Relaxed structures from a DFT study of these cases:
- C on O's site with added H near the interface of amorphous HfO2 on amorphous In3GaZn2O8
- C on O's site near the interface of amorphous HfO2 on amorphous In3GaZn2O8

They can include metastable forms and reference structures, such as a clean host or a free molecule. Learned potentials proposed many of the starting structures, and made any amorphous part.

A periodic cell (CGa10Hf40In30O159Zn20, charge -2), relaxed in r2SCAN:
260
Lattice="11 0 0 0 11 0 0 0 26.6804" pbc="T T T"
O 4.331 5.703 0.31
In 1.72 9.238 0.27
O 5.068 10.957 0.463
Ga 0.811 4.067 0.728
O 3.471 8.229 0.697
In 9.596 1.823 0.941
O 10.462 5.355 0.857
Zn 5.056 1.828 1.056
O 0.419 7.728 1.091
O 6.978 5.278 1.413
Zn 6.896 7.376 1.414
O 8.846 7.317 1.537
O 7.398 9.637 1.458
In 9.605 9.359 1.783
O 0.542 2.6 1.876
O 0.69 10.169 1.882
O 1.927 5.033 1.952
In 4.837 9.486 1.95
In 1.808 0.94 2.081
In 3.658 6.472 2.102
Zn 7.23 0.369 2.338
In 8.865 5.245 2.319
O 9.238 0.375 2.44
O 3.548 2.13 2.369
Ga 0.736 6.436 2.403
O 6.402 2.233 2.469
Zn 5.914 4.085 2.461
O 9.117 3.179 2.735
O 5.381 7.583 2.726
O 3.113 10.383 2.928
Zn 3.007 3.76 3.268
O 2.12 7.308 3.293
O 4.577 4.989 3.459
O 5.758 10.673 3.521
O 10.51 5.857 3.641
In 1.538 9.216 3.74
Zn 4.246 0.859 3.792
Zn 7.728 2.44 3.923
O 10.27 9.039 3.859
In 10.952 3.398 3.989
O 0.709 1.265 4.207
O 7.888 5.579 4.227
In 9.965 0.089 4.487
In 5.779 6.55 4.644
In 9.25 7.342 4.675
O 1.847 3.875 4.778
O 7.283 8.057 4.832
O 7.995 0.655 4.85
In 6.621 9.891 5.292
O 3.513 1.368 5.449
O 7.021 3.084 5.632
O 9.784 3.665 5.692
O 3.873 6.918 5.652
O 1.862 9.258 5.796
Ga 8.077 4.64 5.875
In 2.617 5.281 6.115
In 1.54 1.261 6.211
O 6.312 5.487 6.361
O 4.747 9.695 6.351
O 10.676 0.085 6.495
O 9.858 8.011 6.539
Ga 3.369 8.439 6.553
Ga 4.249 0.412 6.844
In 7.63 1.392 6.823
Zn 5.442 3.567 6.798
Zn 0.314 9.206 6.979
O 7.46 10.332 7.165
O 1.021 5.662 7.32
O 5.581 1.534 7.433
O 3.743 4.17 7.437
O 8.801 5.35 7.482
In 10.619 4.085 7.685
O 2.756 0.369 7.901
Ga 9.143 7.106 7.928
O 0.807 2.276 7.956
O 8.988 2.293 8.083
Zn 6.438 6.006 8.184
O 2.903 8.07 8.308
In 10.316 0.619 8.538
O 6.242 4.032 8.685
O 7.53 7.546 8.776
Zn 1.509 6.681 8.92
O 0.55 9.851 8.856
In 6.959 9.637 9.03
O 10.468 7.188 9.205
Zn 5.269 1.198 9.381
Zn 2.129 1.935 9.354
In 4.276 4.459 9.464
In 2.652 9.797 9.521
In 7.728 2.984 9.646
O 9.07 9.944 9.601
O 4.896 10.287 9.634
O 10.744 4.556 9.735
O 7.143 0.931 9.847
O 3.969 2.452 9.931
O 5.374 6.357 9.896
O 2.698 5.66 10.246
Ga 10.576 8.852 10.218
O 10.218 1.218 10.546
Ga 10.103 6.026 10.725
O 1.34 8.037 10.717
O 2.269 0.449 10.751
In 7.126 7.041 11.022
O 8.379 5.304 11.113
In 3.849 7.173 11.133
In 8.519 0.176 11.217
O 6.712 9.129 11.187
O 1.593 2.91 11.294
O 9.209 7.693 11.344
In 10.505 3.147 11.412
C 8.439 3.853 11.398
Ga 5.162 10.106 11.61
O 3.562 9.121 11.673
Zn 0.704 0.487 11.853
In 3.518 1.915 11.97
In 2.017 4.79 12.114
O 10.788 9.74 12.056
O 4.011 4.04 12.201
O 5.39 0.879 12.307
O 0.032 5.539 12.283
O 5.505 6.706 12.575
In 1.381 8.346 12.778
O 10.72 1.573 13.149
Zn 8.021 3.868 13.233
O 2.688 6.616 13.213
In 9.206 8.755 13.168
O 8.124 10.716 13.151
Ga 4.965 5.085 13.324
O 2.548 0.981 13.597
O 5.224 9.827 13.708
O 1.196 3.972 14.03
O 6.33 4.062 13.967
O 10.777 7.611 14.017
Zn 5.9 8.022 14.012
O 7.758 7.707 14.125
Hf 6.309 0.436 14.272
Zn 3.363 10.364 14.319
Hf 10.98 5.639 14.417
O 9.178 4.652 14.533
Zn 9.713 0.691 14.628
Hf 1.098 2.065 14.666
O 2.238 8.782 14.698
O 4.294 5.305 15.064
O 5.167 1.936 15.187
O 8.016 0.554 15.438
Hf 3.147 7.008 15.358
O 0.4 10.912 15.37
Zn 8.283 6.69 15.615
O 10.374 2.405 15.689
O 4.913 7.968 15.698
Hf 5.749 3.927 15.907
O 1.49 5.955 15.863
O 2.387 2.321 16.239
O 5.809 10.739 16.194
O 10.008 5.994 16.335
O 3.083 10.693 16.285
O 6.878 5.509 16.443
O 7.449 2.88 16.483
Hf 9.278 3.88 16.494
Hf 1.316 9.743 16.644
Hf 4.276 1.16 16.877
O 7.641 7.964 17.077
Hf 5.812 8.94 17.225
O 2.518 7.845 17.33
Hf 7.774 0.976 17.365
O 4.475 3.458 17.411
O 10.8 8.319 17.404
O 0.159 4.116 17.607
Hf 0.652 6.442 17.692
O 9.46 10.715 17.676
Hf 2.062 3.32 17.91
O 5.912 1.303 18.313
O 9.249 2.112 18.269
O 8.631 4.685 18.253
Hf 9.037 8.835 18.349
Hf 7.076 6.044 18.392
O 5.304 7.408 18.468
O 4.475 9.926 18.535
O 7.213 10.056 18.542
O 1.274 10.682 18.467
O 3.34 1.835 18.689
O 2.184 5.199 18.74
O 0.902 2.155 19.141
Hf 10.492 0.582 19.231
O 5.961 4.806 19.329
Hf 3.562 8.16 19.338
Hf 5.202 2.998 19.464
Hf 10.076 3.693 19.458
O 10.677 5.869 19.526
O 8.358 7.217 19.515
O 1.451 7.718 19.74
O 9.998 9.51 20.011
Hf 2.489 0.659 20.108
Hf 5.899 10.717 20.058
O 6.815 2.447 20.498
O 4.512 1.057 20.738
O 9.827 1.946 20.716
O 8.713 4.499 20.737
Hf 1.524 5.781 20.653
O 3.61 6.617 20.667
O 2.713 9.691 20.723
O 5.104 9.07 20.932
O 0.632 0.177 21.014
O 4.241 3.703 21.127
O 0.485 3.999 21.062
Hf 9.294 6.343 21.162
Hf 0.688 9.072 21.2
O 7.345 10.691 21.39
O 2.287 1.922 21.723
O 0.095 6.979 21.895
Hf 7.488 3.481 21.995
Hf 0.307 2.136 22.103
O 8.023 7.61 22.091
Hf 4.388 5.505 22.213
O 6.4 5.197 22.36
O 2.257 5.639 22.54
Hf 3.906 9.118 22.588
Hf 4.136 2.153 22.655
Hf 8.205 9.528 22.657
O 1.958 8.559 22.815
O 10.219 9.388 22.792
O 4.154 0.026 23.097
O 8.839 5.356 23.077
O 6.177 2.357 23.232
O 8.9 2.601 23.264
O 4.814 7.351 23.263
O 4.029 4.056 23.608
O 0.593 0.664 23.724
O 0.439 3.245 23.811
Hf 7.242 6.587 23.802
Hf 1.342 6.867 23.836
O 7.26 8.653 24.244
O 8.616 10.918 24.226
Hf 9.722 4.189 24.539
O 3.216 1.845 24.551
Hf 7.513 1.688 24.665
Hf 10.495 10.232 24.699
O 3.761 9.173 24.83
O 6.121 0.176 24.877
O 10.918 5.894 24.882
O 5.747 5.764 24.983
O 2.795 6.289 25.039
Hf 4.108 0.102 25.242
O 0.577 8.488 25.227
Hf 1.168 1.862 25.287
O 8.026 3.504 25.464
O 8.389 6.262 25.469
Hf 3.852 4.278 25.585
Hf 4.481 7.355 25.593
Hf 7.255 9.889 26.072
O 10.826 0.54 26.197
O 10.579 3.087 26.164
O 9.267 9.133 26.189
O 5.287 3.099 26.31
O 2.145 3.504 26.258
Zn 6.739 4.657 26.301
Hf 10.016 7.096 26.342
O 2.368 0.285 26.454
O 6.052 8.25 26.52
O 7.915 0.947 26.596

A periodic cell (CGa10Hf40In30O159Zn20, charge -1, net moment 1 μB), relaxed in r2SCAN:
260
Lattice="11 0 0 0 11 0 0 0 26.6804" pbc="T T T"
O 4.343 5.729 0.32
In 1.715 9.247 0.269
O 5.053 0.007 0.51
Ga 0.833 4.077 0.743
O 3.465 8.251 0.712
O 10.497 5.383 0.912
In 9.618 1.831 0.96
Zn 5.054 1.875 1.075
O 0.399 7.773 1.121
O 6.994 5.298 1.429
Zn 6.899 7.393 1.43
O 7.414 9.647 1.473
O 8.848 7.334 1.585
In 9.604 9.382 1.804
O 0.566 2.61 1.915
In 4.842 9.495 1.944
O 0.687 10.198 1.907
In 1.853 0.944 2.001
O 1.931 5.042 1.985
In 3.647 6.491 2.097
Zn 7.213 0.417 2.263
In 8.872 5.253 2.342
O 3.546 2.156 2.394
Ga 0.723 6.448 2.406
O 9.223 0.398 2.484
O 6.403 2.265 2.519
Zn 5.923 4.111 2.46
O 9.115 3.185 2.77
O 5.365 7.598 2.75
O 3.107 10.396 2.93
Zn 3.01 3.784 3.301
O 2.11 7.334 3.281
O 4.583 5.005 3.458
O 5.767 10.702 3.509
O 10.501 5.905 3.667
In 1.527 9.236 3.732
Zn 4.239 0.859 3.797
O 10.254 9.078 3.897
Zn 7.721 2.413 3.999
In 10.96 3.385 3.99
O 7.881 5.592 4.238
O 0.651 1.272 4.256
In 9.912 0.114 4.54
In 5.751 6.562 4.656
In 9.225 7.355 4.682
O 1.836 3.908 4.799
O 7.266 8.08 4.805
O 7.978 0.681 4.958
In 6.612 9.923 5.282
O 3.445 1.351 5.423
O 7.044 3.061 5.715
O 9.781 3.655 5.661
O 3.825 6.879 5.687
O 1.824 9.196 5.787
Ga 8.063 4.626 5.867
In 1.495 1.259 6.228
In 2.587 5.24 6.228
O 6.294 5.492 6.347
O 4.7 9.69 6.281
O 10.65 0.065 6.535
O 9.876 7.948 6.55
Ga 3.349 8.423 6.562
Ga 4.191 0.395 6.823
Zn 5.471 3.562 6.858
In 7.567 1.36 7.048
Zn 0.286 9.193 6.981
O 7.451 10.261 7.139
O 5.49 1.536 7.372
O 8.787 5.341 7.443
O 0.98 5.547 7.45
O 3.794 4.195 7.498
In 10.526 3.999 7.703
O 2.669 0.317 7.821
O 0.821 2.301 7.941
Ga 9.132 7.079 7.952
O 9.019 2.325 8.128
Zn 6.414 6.037 8.16
O 2.905 8.064 8.339
In 10.281 0.585 8.591
O 7.527 7.562 8.749
O 6.328 4.048 8.752
O 0.499 9.764 8.859
Zn 1.414 6.701 8.973
In 6.998 9.668 9.067
O 10.404 7.046 9.283
Zn 5.321 1.234 9.395
Zn 2.046 2.028 9.422
O 7.162 0.819 9.493
In 4.33 4.439 9.55
In 2.594 9.886 9.462
O 4.78 10.307 9.607
O 9.076 9.998 9.74
In 7.977 3.401 9.815
O 10.069 4.299 9.809
O 5.308 6.393 9.775
O 3.959 2.433 9.885
O 2.665 5.636 10.204
Ga 10.519 8.799 10.283
O 10.417 1.22 10.534
O 2.281 0.49 10.745
O 1.361 7.968 10.696
Ga 9.8 5.939 10.814
In 3.748 7.334 10.772
In 6.998 7.082 11.066
O 6.544 9.081 11.105
In 8.411 0.496 11.216
O 1.608 2.997 11.212
O 8.014 5.326 11.2
O 9.189 7.7 11.347
In 10.54 3.054 11.633
Ga 5.065 10.114 11.575
O 3.466 9.126 11.719
Zn 0.722 0.394 11.837
C 8.287 2.561 11.799
In 3.549 1.938 11.943
O 4.053 4.079 12.094
In 2.034 4.835 12.094
O 10.863 9.673 12.083
O 5.411 0.874 12.19
O 10.896 5.307 12.207
O 5.239 6.828 12.475
In 1.423 8.371 12.789
Zn 8.174 4.119 12.968
O 8.017 10.534 13.044
O 10.866 1.513 13.18
Ga 4.997 5.154 13.216
In 9.168 8.765 13.151
O 2.32 6.513 13.419
O 2.658 1.024 13.606
O 5.216 9.868 13.683
O 6.463 4.248 13.786
O 1.249 3.939 13.969
O 7.688 7.594 13.977
O 10.744 7.593 13.962
Zn 5.851 8.043 13.954
Hf 6.416 0.419 14.162
Hf 0.095 5.674 14.406
Zn 3.414 10.384 14.361
O 9.255 4.724 14.457
Zn 9.819 0.766 14.68
Hf 1.224 2.07 14.693
O 2.275 8.795 14.736
O 4.344 5.317 14.977
O 5.263 1.97 15.06
O 8.118 0.484 15.365
Hf 3.149 6.976 15.377
O 0.512 10.98 15.407
Zn 8.312 6.68 15.507
O 10.463 2.467 15.68
Hf 5.863 3.931 15.73
O 4.915 7.989 15.672
O 1.552 5.869 15.96
O 2.507 2.428 16.235
O 5.906 10.796 16.166
O 10.062 6.014 16.308
O 3.156 10.768 16.315
O 7.537 2.847 16.36
Hf 9.306 3.922 16.43
O 6.972 5.48 16.395
Hf 1.402 9.764 16.653
Hf 4.388 1.266 16.815
O 7.675 7.975 17.006
Hf 5.841 8.96 17.18
Hf 7.815 0.95 17.291
O 4.728 3.439 17.333
O 2.557 7.848 17.343
O 10.849 8.337 17.385
O 0.143 4.119 17.636
O 9.504 10.707 17.641
Hf 0.663 6.462 17.709
Hf 2.024 3.34 17.921
O 8.638 4.659 18.231
O 5.972 1.302 18.303
O 9.252 2.081 18.277
Hf 7.091 6.043 18.346
Hf 9.061 8.831 18.304
O 5.342 7.408 18.424
O 4.524 9.906 18.536
O 7.254 10.047 18.516
O 1.32 10.686 18.479
O 3.392 1.922 18.672
O 2.212 5.181 18.767
O 0.916 2.138 19.135
Hf 10.501 0.568 19.228
Hf 3.608 8.154 19.325
Hf 5.262 3.024 19.425
Hf 10.051 3.679 19.445
O 6.002 4.847 19.373
O 10.688 5.876 19.532
O 8.372 7.214 19.478
O 1.476 7.716 19.742
O 10.028 9.503 19.986
Hf 5.935 10.719 20.029
Hf 2.527 0.676 20.061
O 6.841 2.449 20.504
O 4.539 1.047 20.72
O 9.843 1.938 20.724
Hf 1.534 5.782 20.658
O 3.634 6.618 20.668
O 2.744 9.699 20.716
O 8.729 4.512 20.754
O 5.139 9.073 20.937
O 0.667 0.184 21.006
O 4.297 3.7 21.13
O 0.5 3.993 21.054
Hf 9.301 6.363 21.138
Hf 0.718 9.084 21.182
O 7.373 10.695 21.383
O 2.32 1.927 21.703
O 0.102 6.987 21.903
Hf 7.492 3.487 21.997
Hf 0.343 2.142 22.075
O 8.03 7.625 22.09
Hf 4.407 5.5 22.199
O 6.419 5.209 22.387
O 2.273 5.644 22.547
Hf 4.158 2.152 22.637
Hf 3.925 9.136 22.569
Hf 8.211 9.54 22.661
O 1.972 8.568 22.815
O 10.224 9.414 22.794
O 4.193 0.035 23.11
O 8.863 5.382 23.099
O 6.192 2.362 23.258
O 8.89 2.618 23.289
O 4.815 7.367 23.28
O 4.042 4.058 23.613
O 0.616 0.668 23.731
O 0.439 3.244 23.817
Hf 7.26 6.596 23.801
Hf 1.351 6.878 23.825
O 7.274 8.657 24.266
O 8.614 10.926 24.262
Hf 9.73 4.201 24.54
O 3.216 1.843 24.556
Hf 7.52 1.712 24.688
Hf 10.508 10.251 24.691
O 6.131 0.19 24.924
O 10.932 5.909 24.909
O 3.752 9.198 24.852
O 5.761 5.787 24.997
O 2.801 6.304 25.054
O 0.585 8.506 25.238
Hf 4.122 0.118 25.253
Hf 1.177 1.89 25.274
O 8.056 3.51 25.509
O 8.393 6.277 25.503
Hf 3.866 4.303 25.584
Hf 4.486 7.376 25.579
Hf 7.281 9.888 26.075
O 10.837 0.567 26.206
O 10.603 3.119 26.2
O 9.288 9.147 26.22
O 5.303 3.135 26.337
O 2.173 3.509 26.284
Zn 6.764 4.692 26.303
Hf 10.024 7.109 26.355
O 2.377 0.305 26.504
O 6.036 8.288 26.559
O 7.92 0.961 26.653

A periodic cell (CGa10Hf40In30O159Zn20, charge -1, net moment 1 μB), relaxed in r2SCAN:
260
Lattice="11 0 0 0 11 0 0 0 26.6804" pbc="T T T"
O 4.339 5.714 0.314
In 1.72 9.245 0.27
O 5.074 10.97 0.468
Ga 0.821 4.075 0.731
O 3.47 8.237 0.698
In 9.604 1.829 0.936
O 10.476 5.367 0.867
Zn 5.055 1.84 1.055
O 0.415 7.744 1.099
O 6.982 5.288 1.411
Zn 6.897 7.382 1.417
O 8.847 7.325 1.544
O 7.405 9.642 1.464
In 9.607 9.366 1.782
O 0.553 2.606 1.883
In 4.835 9.49 1.941
O 0.69 10.18 1.887
In 1.824 0.944 2.049
O 1.929 5.04 1.963
In 3.652 6.481 2.099
Zn 7.229 0.381 2.322
In 8.868 5.251 2.313
O 9.243 0.384 2.437
O 3.55 2.142 2.375
Zn 5.911 4.094 2.445
Ga 0.732 6.443 2.404
O 6.404 2.243 2.463
O 9.123 3.185 2.723
O 5.376 7.593 2.732
O 3.111 10.391 2.921
Zn 3.006 3.77 3.279
O 2.117 7.319 3.292
O 4.577 4.994 3.451
O 5.75 10.682 3.509
O 10.506 5.869 3.645
In 1.535 9.227 3.73
Zn 4.237 0.864 3.791
Zn 7.734 2.445 3.906
O 10.264 9.046 3.867
In 10.957 3.392 3.973
O 0.7 1.266 4.216
O 7.878 5.581 4.214
In 9.959 0.095 4.483
In 5.76 6.545 4.636
In 9.242 7.343 4.671
O 7.984 0.646 4.823
O 1.838 3.885 4.786
O 7.275 8.043 4.853
In 6.602 9.882 5.264
O 3.496 1.362 5.448
O 7.011 3.077 5.615
O 9.773 3.66 5.661
O 3.849 6.898 5.669
Ga 8.062 4.634 5.847
O 1.854 9.266 5.789
In 1.524 1.245 6.212
In 2.593 5.264 6.154
O 6.292 5.476 6.344
O 4.74 9.688 6.353
O 10.66 0.074 6.502
O 9.877 7.965 6.55
Ga 3.357 8.436 6.544
Ga 4.239 0.409 6.84
In 7.61 1.372 6.785
Zn 5.437 3.564 6.795
Zn 0.3 9.204 6.965
O 7.461 10.314 7.134
O 5.575 1.529 7.417
O 1.011 5.586 7.416
O 3.74 4.154 7.452
O 8.782 5.322 7.462
In 10.581 4.036 7.668
O 2.744 0.366 7.897
Ga 9.137 7.068 7.928
O 0.79 2.261 7.965
O 9.008 2.262 8.005
Zn 6.389 6.017 8.157
O 2.889 8.076 8.307
In 10.306 0.599 8.56
O 6.243 4.044 8.688
O 7.519 7.529 8.77
Zn 1.512 6.712 8.934
O 0.537 9.822 8.861
In 6.942 9.633 8.987
O 10.443 7.103 9.241
Zn 5.295 1.219 9.376
Zn 2.117 1.946 9.352
In 7.824 3.024 9.534
In 4.272 4.442 9.479
In 2.653 9.818 9.502
O 9.062 9.922 9.601
O 4.897 10.3 9.629
O 7.167 0.987 9.801
O 10.297 4.383 9.777
O 3.959 2.431 9.927
O 5.332 6.377 9.871
O 2.663 5.628 10.249
Ga 10.565 8.814 10.21
O 10.11 1.272 10.565
O 2.22 0.449 10.747
O 1.317 7.996 10.724
Ga 10.003 5.979 10.759
In 7.056 7.088 10.996
In 3.796 7.169 11.112
In 8.435 0.142 11.206
O 6.73 9.185 11.174
O 1.58 2.932 11.253
O 8.21 5.27 11.317
O 9.155 7.628 11.347
C 8.191 3.891 11.407
In 10.497 3.125 11.543
Ga 5.147 10.111 11.608
O 3.539 9.125 11.654
Zn 0.646 0.474 11.828
In 3.51 1.901 11.958
O 10.762 9.717 12.035
In 2.039 4.77 12.142
O 4.044 4.033 12.172
O 5.398 0.882 12.297
O 10.943 5.337 12.254
O 5.477 6.729 12.554
In 1.398 8.384 12.774
O 10.721 1.598 13.147
O 2.622 6.597 13.218
In 9.197 8.731 13.163
O 8.14 10.709 13.167
Zn 8.151 3.781 13.315
Ga 5.036 5.064 13.281
O 2.554 0.973 13.591
O 5.224 9.818 13.688
O 6.407 4.049 13.926
O 10.788 7.551 13.935
O 1.223 3.942 14.035
Zn 5.903 8.015 14.02
O 7.759 7.693 14.137
Hf 6.313 0.428 14.276
Zn 3.379 10.361 14.33
Hf 0.026 5.622 14.44
Zn 9.72 0.678 14.646
O 9.244 4.609 14.56
Hf 1.129 2.032 14.702
O 2.252 8.774 14.693
O 4.338 5.305 15.009
O 5.188 1.945 15.174
Hf 3.161 6.998 15.346
O 0.419 10.901 15.342
O 8.016 0.553 15.446
Zn 8.306 6.7 15.638
O 10.399 2.377 15.707
O 4.916 7.965 15.7
Hf 5.777 3.934 15.883
O 1.525 5.931 15.883
O 2.416 2.345 16.245
O 5.794 10.732 16.176
O 10.042 5.997 16.321
O 3.083 10.716 16.281
O 6.892 5.515 16.44
O 7.476 2.888 16.47
Hf 9.313 3.866 16.525
Hf 1.335 9.743 16.657
Hf 4.296 1.176 16.876
O 7.653 7.971 17.079
Hf 5.821 8.944 17.226
O 2.514 7.86 17.313
Hf 7.794 0.99 17.373
O 4.524 3.465 17.398
O 10.806 8.328 17.399
O 0.178 4.121 17.619
Hf 0.677 6.462 17.708
O 9.476 10.731 17.679
Hf 2.078 3.337 17.924
O 5.93 1.309 18.306
O 9.268 2.135 18.267
O 8.65 4.704 18.256
Hf 7.088 6.053 18.395
Hf 9.046 8.849 18.354
O 5.312 7.414 18.466
O 4.486 9.935 18.528
O 7.223 10.066 18.532
O 1.287 10.693 18.463
O 3.362 1.854 18.688
O 2.207 5.211 18.747
O 0.924 2.163 19.147
Hf 10.508 0.594 19.236
O 5.979 4.819 19.343
Hf 3.583 8.172 19.356
Hf 5.224 3.009 19.465
Hf 10.094 3.708 19.475
O 10.694 5.881 19.528
O 8.37 7.229 19.517
O 1.468 7.728 19.733
O 10.015 9.522 20.009
Hf 2.505 0.675 20.109
Hf 5.908 10.722 20.056
O 6.836 2.451 20.494
O 4.527 1.064 20.736
O 9.842 1.959 20.718
O 8.726 4.513 20.742
Hf 1.539 5.793 20.663
O 3.621 6.627 20.677
O 2.721 9.705 20.725
O 5.104 9.071 20.921
O 0.646 0.188 21.014
O 4.261 3.709 21.13
O 0.503 4.01 21.066
Hf 9.303 6.359 21.168
Hf 0.701 9.084 21.203
O 7.351 10.69 21.387
O 2.301 1.932 21.724
O 0.109 6.992 21.894
Hf 7.498 3.489 21.996
Hf 0.322 2.143 22.108
O 8.03 7.621 22.095
Hf 4.401 5.51 22.221
O 6.413 5.205 22.368
O 2.268 5.648 22.548
Hf 3.914 9.127 22.593
Hf 4.149 2.16 22.659
Hf 8.211 9.538 22.663
O 1.968 8.569 22.817
O 10.227 9.399 22.792
O 4.17 0.034 23.098
O 8.854 5.371 23.081
O 6.189 2.365 23.232
O 8.909 2.613 23.266
O 4.824 7.362 23.267
O 4.039 4.06 23.613
O 0.604 0.672 23.725
O 0.449 3.254 23.816
Hf 7.252 6.595 23.806
Hf 1.351 6.877 23.842
O 8.624 10.929 24.23
O 7.269 8.66 24.252
Hf 9.73 4.198 24.542
O 3.222 1.848 24.553
Hf 7.522 1.697 24.668
Hf 10.504 10.242 24.699
O 3.764 9.184 24.833
O 6.128 0.184 24.882
O 10.926 5.905 24.888
O 5.753 5.774 24.985
O 2.801 6.298 25.047
Hf 4.117 0.11 25.245
O 0.585 8.499 25.23
Hf 1.178 1.875 25.286
O 8.039 3.508 25.472
O 8.395 6.266 25.477
Hf 3.86 4.289 25.589
Hf 4.488 7.365 25.592
Hf 7.263 9.896 26.076
O 10.838 0.55 26.199
O 10.591 3.099 26.171
O 9.276 9.143 26.193
O 5.295 3.111 26.314
O 2.158 3.509 26.267
Zn 6.75 4.667 26.297
Hf 10.021 7.105 26.345
O 2.378 0.296 26.472
O 6.05 8.265 26.531
O 7.922 0.952 26.603
